First-principles data

With HSE06 on r2SCAN geometries, we obtain for an O atom (bonded to 2 In and 1 Ga; 2.53 Å from the defect) at an O vacancy (charge +2; the missing O was bonded to 2 In and 2 Zn; nearest metals In at 2.4 Å, Zn at 2.4 Å, Zn at 2.5 Å, In at 2.7 Å and Ga at 3.4 Å) in low-density a-InGaZnO4 model with ρ = 5.24 g·cm⁻³ (remark: such values missed their lab check; a learned potential made the glass) a ¹⁷O NMR quadrupolar coupling parameter C_Q of 4.64 MHz. Calculations on a Zr atom (in C7H12NOZr; bonded to O, N and 5 C, and to O of the surface) of the adsorbed product of the step O-Zr(C5H5)(NMe2)2* + H2O → O-Zr(C5H5)(NMe2)(OH)* + HNMe2 (earlier: ZrCp(NMe2)3 binds at O-H and loses NMe2 as HNMe2) on (101) face of alpha-cristobalite SiO2 carrying 4.9 hydroxyls per square nanometre as single silanols (θ = 0.61 nm⁻²) with HSE06 ΔSCF on r2SCAN+rVV10 geometries (remark: its lab check passed, but had no case like this; its calibration, in a metal, may not carry over; the product may have lower forms; less sure for a transition metal in a compound) yield a BE(Zr 3d5/2) relative to E_vac of the surface prior to adsorption (single-line experimental calibration) of 186.81 eV. With r2SCAN on r2SCAN+rVV10 geometries, we obtain for the reaction Si-O + H2O → Si-OH + H-O of one molecule with one Si-O bond in organosilicate glass (SiCOH) with one methyl group to three Si (modelled as Si30C10O55H30) (at one 1.62 Å bond picked as typical, with the attacked Si bonded to 4 O, and the leaving O to 2 Si at an angle of 132° to the bond) (remark: the same calculation in r2SCAN+rVV10 missed its lab check on reaction energies; the glass is a bond-switching model) an E(product) − E(empty glass) − E(free molecule) of 0.31 eV. With r2SCAN + T-matrix and Boltzmann transport, we obtain for a Se substitutional on C in 4H-SiC (4H, C(h) site, neutral defects at 1×10²⁰ cm⁻³, directionally averaged) (remark: this method missed its lab check) a κph at room temperature for a 20 nm phonon-boundary scattering length of 23.3 W/(m·K), a κph at room temperature for a 100 nm phonon-boundary scattering length of 46.1 W/(m·K) and a κph at room temperature for a 1000 nm phonon-boundary scattering length of 77.8 W/(m·K). Calculations on the reaction Ru(dmbd)(CO)3 → Ru(CO)3* + dmbd* (Ru(dmbd)(CO)3 = tricarbonyl(2,3-dimethylbutadiene)ruthenium) at a full inhibitor layer of 3-hexyne (bound by hexyne → C6H9* + ½ H2; 2.7 per nm²), less one molecule per cell, on pristine Cu(111) (A = 1.48 nm² per cell) with r2SCAN+rVV10 (remark: an unconfirmed saddle; the inhibitors move aside, over an unknown barrier) yield a transition-state Ru···C separation, minimum of 4 reacting pairs of 2.22 Å, a reacting Ru-C distance at the transition state, longest of 4 of 2.92 Å, an interatomic distance between the reacting ruthenium and copper atoms at the transition state of 3.17 Å and an interatomic distance between the reacting carbon and copper atoms at the transition state of 2.92 Å. Calculations on the reaction Ti(NMe2)4 → C8H23N4Ti* + H* (by C-H scission; Ti(NMe2)4 = tetrakis(dimethylamido)titanium) at a full inhibitor layer of (dimethylamino)trimethylsilane (bound by SiMe3(NMe2) → SiC5H14N* + ½ H2; 1.9 per nm²), less one molecule per cell, on pristine Ru(0001) (at a gas pressure of 10 Pa, in a 1.57 nm² simulation cell) with transition-state theory on rev-vdW-DF2//r2SCAN+rVV10 (remark: not checked against measurements; an unconfirmed saddle; the inhibitors move aside, over an unknown barrier; with estimated vibrations) yield a log10 of the reverse rate constant in s⁻¹ at 250 °C of 4.1 and a log10 γ (γ = reaction probability per collision) at 250 °C of 0.0. With HSE06 on r2SCAN geometries, we obtain for a Zn atom (bonded to 6 O at 1.95 to 2.44 Å) in a-In–Ga–Zn–O with cation ratio In:Ga:Zn = 2:1:1 (defect-free, melt-quenched sample 2) (remark: such values missed their lab check; a learned potential made the glass) a QCC C_Q for Zn-67 of -28.2 MHz. With r2SCAN meta-GGA, we obtain for diffusion of interstitial H in Al3Sc [Pm-3m, #221] (remark: not checked against measurements) a migration energy for three-dimensional diffusion excluding zero-point energy of 0.15 eV and an activation barrier for 3D migration including zero-point vibrational energy of 0.15 eV. With dielectric-dependent range-separated hybrid r2SCAN, we obtain for tellurium adatom on a free-standing trigonal-prismatic (2H) MoS2 monolayer a stable defect charge q (EF = midgap) of 0.00 e, an upper end of the range of stable charges of 1 e and a q_min (stable charge states) of 0.00 e. Calculations on Ruddlesden-Popper Ba3Ti2O7 ((001) film at -2% biaxial strain, space group I4/mmm, the ideal Ruddlesden-Popper cell's axes a ≤ b) with PBEsol on r2SCAN+rVV10 geometries (remark: this method missed its lab check) yield a high-frequency dielectric constant along a of 5.86, a b-axis optical permittivity of 5.86 and an optical permittivity ε∞ along c of 5.43. With r2SCAN with semicore states, we obtain for an O atom (bonded to 3 In and 1 Zn at 1.98 to 2.18 Å) in In-Zn-O in the amorphous phase (In:Zn at. ratio 1:1) (defect-free, melt-quenched sample 1) (remark: such values missed their lab check; a learned potential made the glass) a ¹⁷O NMR quadrupolar coupling parameter C_Q of 1.82 MHz. Calculations on the wet-chemical step in which aqueous OH⁻ breaks the Si-F bond on post-halogen-etch silicon (modeled as the cluster Si(SiH3)3-F) (microsolvated by 4 extra waters, 1 mol/L etchant, associative route) with B3LYP-D4/C-PCM (remark: this method missed its lab check) yield a rise in G at 25 °C evaluated between the same two points as the ωB97M-V barrier of 6.6 kJ/mol. With transition-state theory on r2SCAN+rVV10, we obtain for the reaction SiMe3(NMe2) → SiMe3* + NMe2* (SiMe3(NMe2) = (dimethylamino)trimethylsilane) on amorphous HfO2 slab terminated by 6.7 F per nm² (at a gas pressure of 10 Pa, in a 1.19 nm² simulation cell) (remark: this method missed its lab check on sticking probabilities; a lower path may exist; one patch of a glass that a learned potential made; the slab has a lower form; with estimated vibrations) an Arrhenius activation energy of the surface reaction starting from the adsorbed state at 250 °C of 1.45 eV, a log10 of the first-order pre-exponential factor for reaction of the adsorbed species in s⁻¹ at 250 °C of 12.5, a base-10 logarithm of the unimolecular rate constant from the adsorbed state in s⁻¹ at 250 °C of -1.5, a log10 of the reverse rate constant in s⁻¹ at 250 °C of 1.7 and a log10 of forward reaction events per site per second at 250 °C, disregarding the reverse reaction of -2.9. Calculations on the reaction of adsorbed Ta(CH3)(NH)Cl2 with adsorbed H to form adsorbed Ta(NH)Cl2 and CH4 on the N-terminated (10-11) surface of ε-TaN with harmonic transition-state theory on r2SCAN+rVV10//rev-vdW-DF2 (remark: the same calculation in rev-vdW-DF2 missed its lab check on barriers; the barrier may be far too high, as the path may not begin at the reactant's lowest pose) yield a log10 of the forward reaction rate per site in s⁻¹ at unit coverages and 200 °C of -3.8, a log10 of the forward reaction rate per site in s⁻¹ at unit coverages and 300 °C of -0.8, a log10 of the forward reaction rate per site in s⁻¹ at unit coverages and 400 °C of 1.3 and a log10 of the site-normalized backward rate constant in s⁻¹ at unit coverages, 300 °C of 1.1. Calculations on MoCl2 on Mo(110) with 7.1 preadsorbed N atoms per nm² (in-plane cell area 1.12 nm²) with rev-vdW-DF2 (remark: this method missed its lab check on clean surfaces; the layer rearranges into a higher form than its reference, and a lower one may exist) yield an energy of formation from Mo(s), HCl(g) and H2(g) of -2.27 eV and a change in adsorption energy relative to the clean surface (positive = weaker binding) of 0.65 eV. Calculations on the aqueous cleavage of the Si-H bond of Si(GeH3)2(OH)-H (a cluster model of SiGe) by HF2⁻ (3 further explicit waters, etchant at 1 mol/L, associative path) with B3LYP-D4/C-PCM (remark: this method missed its lab check) yield a rise in G at 25 °C evaluated between the same two points as the ωB97M-V barrier of 82.8 kJ/mol.